Computed values

Q: What does G0W0@r2SCAN give for monoclinic strontium calcium oxide Sr2Ca9O11 (space group C2/m, no. 12) (start: r²SCAN)?
A: The minimum direct G0W0 band gap (r2SCAN starting point) is 6.50 eV and the energy of the minimum direct gap above E_g in r²SCAN-based G₀W₀ is 0.25 eV.

Task: estimate the G0W0@r2SCAN result for orthorhombic zinc beryllium oxide ZnBe2O3 (space group Imm2, no. 44).
Answer: minimum direct G0W0 band gap (r2SCAN starting point) 6.18 eV and energy of the minimum direct gap above E_g in r²SCAN-based G₀W₀ 0.02 eV

Q: What does G0W0@r2SCAN give for Sr2TeCl2 (space group P-3m1) (start: r²SCAN)?
A: The minimum direct G0W0 band gap (r2SCAN starting point) is 5.11 eV and the energy of the minimum direct gap above E_g in r²SCAN-based G₀W₀ is 0.09 eV.

Task: estimate the G0W0@r2SCAN result for monoclinic KAs2F7 (space group P21/c, no. 14).
Answer: minimum direct G0W0 band gap (r2SCAN starting point) 8.68 eV and energy of the minimum direct gap above E_g in r²SCAN-based G₀W₀ 0.05 eV